{"compound": "NaCaAs", "space_group": "F-43m", "method": "HSE06", "calculated band gap [eV]": 2.31}
{"compound": "FeGaSi", "space_group": "F-43m", "system": "with the lattice vectors of FeGaGe", "method": "HSEsol", "remark": "doubtful: the cells may be in different spin or electronic states, so their differences needn't come from the stated change", "lowest optical phonon frequency at Γ (imaginary shown as negative) [1/cm]": 227.8}
{"compound": "Gd2Co2Si5Ge", "space_group": "Amm2", "method": "HSE06", "calculated band gap [eV]": 0.00}
{"compound": "Sc2Al2BiSb", "space_group": "I4mm", "method": "r2SCAN", "average volume per atom [Å³ per atom]": 22.4}